Computed values

Q: What does ωB97X-D3(BJ) give for gaseous RhHCl⁺ (triplet, rearranged, cation of: chlorohydridorhodium)?
A: The Rh–H separation is 3.031 Å, the Rh–Cl separation is 2.462 Å and the chlorine–rhodium–hydrogen angle is 24 degrees.

Task: estimate the ωB97X-D3(BJ) result for gaseous RhH2F⁻ (doublet, anion of: fluorodihydridorhodium).
Answer: distance from central Rh to ligand H 1.551 Å, Rh–F separation 2.075 Å, smallest fluorine–rhodium–hydrogen angle 146 degrees, θ_max(F–Rh–H) 147 degrees and angle subtended at Rh by two H atoms 67 degrees